Computed values

- TaNb3C4 (Cmmm): r²SCAN NN Ta–C separation 2.22 Å, NN Nb–C separation 2.24 Å